Crystal, System, Method, Remark, Result
"free-standing HfO2 slab (parent phase: monoclinic P21/c, orientation: (111), cation layers: 3)", "uncapped, lattice free to relax in plane, pre-relaxation areas", r2SCAN+rVV10, not checked against measurements, specific surface energy (mean of both faces) 1.6 J m-2; energy difference E − Em (m: bulk monoclinic P21/c phase) 807.4 meV per cation; magnitude of the vacuum-level offset between the two faces 0.00 eV
"free-standing ZrO2 slab (parent phase: monoclinic P21/c, orientation: (001), cation layers: 12)", nothing adsorbed on either face, LDA on r2SCAN+rVV10 geometries, not checked against measurements, specific surface energy (mean of both faces) 1.8 J m-2; energy difference E − Em (m: bulk monoclinic P21/c phase) 257.1 meV per cation; magnitude of the vacuum-level offset between the two faces 0.00 eV
"slab model of the orthorhombic Pca21 Hf0.5Zr0.5O2 (110) surface (free-standing, 8 cation layers)", "polar axis: c, cation order: alternating Hf/Zr planes, biaxial strain: -1.5%, adsorbates: none", PBEsol on r2SCAN+rVV10 geometries, not checked against measurements, "specific surface energy (mean of both faces, relative to the equally strained crystal) 1.7 J m-2; energy with respect to strain-free monoclinic bulk (P21/c) 538.2 meV per cation; bulk energy difference ΔE (equally strained parent crystal minus unstrained monoclinic P21/c) 73.2 meV per cation; magnitude of the vacuum-level offset between the two faces 0.01 eV"